crystal & system & functional & remark & imaginary vibrational frequency of N in the fixed host (lowest of three modes) [cm⁻¹] & N local vibrational mode (LVM) frequency (middle of three, fixed host) [cm-1] & N vibrational frequency (frozen host, highest of three modes) [cm-1] \\
\hline
additional N atom in a-Ti37Al27C36 & in one cell, at the highest saddle of the easiest endless path, with nearby atoms Al 1.81, Al 1.89, Ti 1.89 Å away & r2SCAN meta-GGA & a learned potential made the glass & 130 & 467 & 758 \\